Simulation summary

compound & case & theory & remark & result \\
\hline
amorphous HfO2 with 6.7 OH per nm² & reaction HfCp2Cl2 → Hf(C5H5)2Cl* + Cl* (HfCp2Cl2 = dichlorobis(cyclopentadienyl)hafnium), 1.19 nm² cell, gas at 10 Pa & transition-state theory on ωB97M-V//r²SCAN+rVV10 & r2SCAN+rVV10 missed its lab check on sticking probabilities; a lower path may exist; one patch of a glass that a learned potential made & log10 of the first-order rate constant for reaction of the adsorbed species, in s⁻¹, at 250 °C 5.7 \\
yttrium aluminum garnet (Y$_{3}$Al$_{5}$O$_{12}$) & Zn interstitial ($\mathrm{Zn_{i}}$) & r²SCAN with HSE06 band edges & a lower state may be missing; a charge may not be stable; such peaks were too low in GaN & PL band maximum ħω_max for radiative capture of a VBM hole in charge state +1 3.73 eV \\
SiH$_{3}$CH$_{3}$(ads) on the mixed Sc–Si termination of ScSi(010) (unit cell edges c < a < b) & - & optB88-vdW//rev-vdW-DF2 & the same calculation in rev-vdW-DF2 missed its lab check on binding energies & harmonic-oscillator adsorption free energy at 10 Pa, 200 °C 0.00 eV; harmonic-oscillator adsorption free energy at 10 Pa, 300 °C 0.23 eV; harmonic-oscillator adsorption free energy at 10 Pa, 400 °C 0.46 eV \\
gas-phase reaction Ta(NtBu)(NMe2)3 + NH3 → Ta(NtBu)(NH2)(NMe2)2 + HNMe2 & - & PBE0-D3(BJ) & not checked against measurements & 298 K reaction enthalpy 13.7 kJ mol⁻¹; reaction entropy at 298 K and 1 bar 38 J/(mol K) \\